Simulation summary

Q: What does GGA-PBEsol give for Cs2MnF4 (I4/mmm)?
A: The calculated band gap is 1.79 eV.

Task: estimate the rev-vdW-DF2 result for copper aluminum telluride (CuAlTe2) (Pm, monoclinic).
Answer: average volume per atom 26.2 Å³/atom

Task: estimate the MS0 result for tantalum boride (Ta3B4) (Immm, orthorhombic) (+1.5% [100]/[001] shear strain).
Answer: calculated band gap 0.00 eV

Task: estimate the HSE result for SrAsP (Pna21).
Answer: calculated smallest direct gap 1.882 eV and harmonic mean of the directional hole effective masses 1.381 mₑ